{"formula": "CuMg4O5", "sg": "I4/mmm, no. 139", "xc": "r2SCAN+U", "EFG tensor eigenvalue Vzz for Cu [×10²¹ V/m²]": 22.0, "electric field gradient asymmetry η at the copper nucleus": 0.00, "Cu quadrupolar coupling magnitude [MHz]": 117, "highest-frequency Cu NQR line [MHz]": 58.5}
{"formula": "Na3Cr3VSe8", "sg": "R-3m, no. 166", "xc": "r2SCAN", "EFG tensor eigenvalue Vzz for Na [×10²¹ V/m²]": -0.35, "electric field gradient asymmetry η at the sodium nucleus": 0.63, "Na quadrupolar coupling magnitude [MHz]": 0.887, "highest-frequency Na NQR line [MHz]": 0.472, "EFG tensor eigenvalue Vzz for Cr [×10²¹ V/m²]": 0.29, "electric field gradient asymmetry η at the chromium nucleus": 0.48}